Computed values

According to OFR2, TiCl2 [Fmm2] (+1% biaxial strain in the (010) plane, other dimensions held) (remark: doubtful) has a harmonic average of the effective mass of holes over crystal directions of 0.895 m_e.
At the r²SCAN level, orthorhombic CdHg3S2Se2 [No. 35] (same cell size and shape as Hg3ZnS2Se2) shows a mean NN distance of 2.535 angstrom and a mean distance d_avg of the 4 nearest atoms from the Cd site of 2.552 angstrom.